First-principles data

According to MACE-MPA-0 (machine-learned potential), Co4Nb3TiSi4 (Pm, No. 6) has a volume of 14.9 Å³/atom. At the PBEsol level, MgBaO2 (Pnma, No. 62) shows a bulk modulus of 94 GPa. In experiments on undoped Cu2ZnSiS4 (orthorhombic, wurtzite-derived, Pmn21), the band gap is 2.94 eV. According to HSE06, Ta substituting for Zn (Ta_Zn) in copper zinc silicon sulfide (Pmn21, No. 31) (1 of 4 replaced) has a calculated widest gap near the Fermi level of 1.341 eV, a calculated gap between filled and empty levels of 0.905 eV, a net spin moment of the cell of 1 μB and a largest spin moment on one atom of 0.563 μB. At the r2SCAN level, O substituting for N (site 2 of 2) in Hf4InN3 (P63/mmc) (1 in 18) shows a density of states within about 0.4 eV of the Fermi level of 0.273 states/eV per atom. According to HSE06, Sn substituting for In (Sn_In) (site 3 of 3) in ordered In0.75Ga0.25As (P-4m2, No. 115) (1 of 12 replaced) (remark: doubtful) has a substitution energy of 1.23 eV. At the r2SCAN level, N substituting for O (3-fold site) in AgPd2AuO4 (P2/m) (1 in 12) shows a lattice constant a of 6.314 Å, a lattice constant b of 3.036 Å, a lattice constant c of 6.361 Å, a mean distance from the doped site to its 3 nearest neighbours of 1.953 Å and a change in volume per atom of 0.160 %. At the r²SCAN-L level, the neutral Al self-interstitial (Al_i) in Al2Zr3HfC2 (P3m1, No. 156) (32-atom supercell, referenced to the pure elements) shows a formation energy of -1.06 eV. At the r2SCAN level, Ti substituting for Nb (Ti_Nb) (site 1 of 4) in ordered NbAs0.5P0.5 (P1, No. 1) (1 of 12 replaced) (remark: doubtful) shows a substitution energy of -0.01 eV. According to SevenNet-0 (machine-learned potential), Co2Pt2Cu (Imm2) (remark: without LO-TO splitting) has a highest zone-center phonon of 238 cm-1. According to PET-OMAD-S (machine-learned potential), an atomically thin sheet of ReMoS4 (Cm, No. 8) (1 monolayer) (remark: doubtful: it includes the strain energy of another functional's geometry) has a formation energy of -0.69 eV/atom. According to PBEsol, the neutral B vacancy (V_B) in InZr3B (Pm-3m, No. 221) (35-atom supercell, referenced to the pure elements) has a formation energy of 1.52 eV. At the mBEEF level, ordered InP0.75Sb0.25 (R3m, No. 160) shows a calculated gap between filled and empty levels of 0.000 eV. According to PBEsol, a neutral Zn-on-Te antisite (site 3 of 3) in MgZn3SeTe3 (R3m) (32-atom cell, from the pure elements) has a formation energy of 3.31 eV. At the r2SCAN level, Cl substituting for Te (Cl_Te) in RuZr6Te2 (P31m, No. 157) (1 of 6 replaced) shows a substitution energy of 1.40 eV. At the MACE-MPA-0 (machine-learned potential) level, V4Ni2P3 (Amm2) shows a volume of 11.9 Å³/atom. According to MACE-MPA-0+D3(BJ) (machine-learned potential), InGa4Sb5 (Imm2) has a bulk modulus of 52 GPa.